compound	space group	case	functional	remark	result	measured
1T-PtTe2	-	point defect P_{Te}, substitution level 1/18	r2SCAN	-	density of states within about 0.4 eV of the Fermi level 0.326 states/eV per atom	-
CsAsF6	R-3	-	r2SCAN	-	volume 17 Å³/atom	-
Ca6PBiCl6	P4/mmm	point defect P_{Cl}^{0} (site 3 of 3), 28-atom supercell, referenced to the pure elements	PBE+D3(BJ)	doubtful: it includes the strain energy of another functional's geometry	formation energy 4.8 eV	-
MgCdZn2Se3S	Cm	-	PBEsol	-	volume 24 Å³/atom	-
PbSeO3	P2_1/m	freestanding sheet, 2-layer	r2SCAN	-	calculated band gap 3.7 eV	bulk PbSeO3 (P21/m): band gap 3.17 eV
Ga3AlS6	R3	Pb substituting for Ga (site 2 of 3), 1 in 9	MS2	doubtful	net spin moment of the cell 0.247 μB; largest spin moment on one atom 0.036 μB	-
WMoSe4	P-6m2	point defect Sb_{W}, +2.4% biaxial strain in the (0001) plane, 1/4 doping	rev-vdW-DF2	doubtful: the moment doesn't fit the electron count, so bands are partly filled on this k-mesh	net spin moment of the cell 0.611 μB; largest spin moment on one atom 0.116 μB	-
Mg2Zn3O5	R3m	-	MACE-MPA-0+D3(BJ) (machine-learned potential)	-	elastic constant C44 36.51 GPa	-
Ga4P2AsSb	R3m	(11-20) surface, 6.1 Å film	r2SCAN	-	surface energy 0.7 J/m2	-
(0 0 1) HfOS surface	P2_13	8.4 Å thin film	PBEsol	-	mean distance to the nearest neighbour 2.143 Å; distance between the film's outermost nuclei 6.975 Å; shortest distance between two atoms 1.900 Å	-
WMoO6	Pmn21	sheet, 2 layers	HSE06@PBE	-	electron affinity 7.0 eV	-
ω-Ti	-	point defect Ti_{i}^{0}, simulation box of 36 atoms	PBEsol	-	density of states within about 0.4 eV of the Fermi level 1.121 states/eV per atom	-
Ca4SbAsSe	P3m1	-	PBEsol	-	calculated band gap 1.1 eV	-
AlGaAs2	I-4m2	point defect Si_{Al}, substitution level 1/8	LDA	doubtful	net spin moment of the cell 0.002 μB; largest spin moment on one atom 0.000 μB	-
(1 1 0) Ni2Cu3 surface	I4/mmm	3.5 Å thin film	SevenNet-l3i5 (machine-learned potential)	-	surface energy 1.6 J/m2	-
(1 1 0) RbBr surface	Pm-3m	22.4 Å thin film	LDA	-	ionization energy 5.4 eV	-
WMo2Si6	C222	P substituting for Si (next to 4 Mo, 5 Si and 1 W), 1 in 24	PBEsol	-	substitution energy 1.0 eV	-
SiGe	Cmc2_1	-	PET-MAD-S 1.6 (machine-learned potential)	-	volume 21 Å³/atom	-
(0 0 1) Ti2VC3 surface	Immm	4.5 Å thin film	PBEsol	-	surface energy 3.8 J/m2	-
(0 0 1) InGaBi2 surface	P-4m2	9.5 Å thin film	PBEsol	doubtful: it includes the strain energy of another functional's geometry	surface energy 0.3 J/m2	-
HfNbN2	P-3m1	W substituting for Nb, 1 in 8	LDA	-	substitution energy 2.2 eV	-
RhCo2	-	(001) film, about 12 Å thick ({110} on the underlying cubic axes), with Fe for the outermost Co	PBEsol	-	mean distance to the nearest neighbour 2.486 Å; height between the outermost atoms 10.06 Å; distance from a replaced site to the nearest atom of the rest of the film 2.474 Å	-
CuPt-ordered InGaSb2	R3m	(11-20) surface, 8.9 Å film	PET-MAD-S 1.6 (machine-learned potential)	-	surface energy 0.5 J/m2	-
Sn2S3Se	P3m1	point defect H_{i}^{0}, 24-atom supercell, referenced to the pure elements	rev-vdW-DF2	doubtful: it includes the strain energy of another functional's geometry	formation energy 0.6 eV	-
wurtzite MgSe	P6_3mc	-	PET-OMAD-S (machine-learned potential)	-	formation energy -1.2 eV/atom	MgSe (phase not stated): formation enthalpy -65.2 kcal/mol (298 K)
(11-20) Pb4CdSTe4 surface	R3m	6.6 Å thin film	LDA	doubtful: it includes the strain energy of another functional's geometry	surface energy 0.5 J/m2	-
Ca2InN	Cmcm	-	WC	-	formation energy -1.0 eV/atom	-
(10-10) Ta5NbN6 surface	P-62m	9.0 Å thin film	rev-vdW-DF2	-	work function 5.0 eV	-
(1 1 1) fcc Co surface	-	12.0 Å thin film	PW91	-	net magnetic moment 1.6 μB/atom	-
tetragonal GeO2	-	point defect Vac_{O}^{0}, Ge-rich limit, 24-atom supercell	TPSS	doubtful: it includes the strain energy of another functional's geometry	formation energy 2.0 eV	-
GaPO4	I-4	Ge substituting for P, 1 in 5	PBE	-	substitution energy 5.2 eV	-
Cu6GaSn	P-6m2	-	optB86b-vdW	doubtful: it includes the strain energy of another functional's geometry	formation energy 0.0 eV/atom	-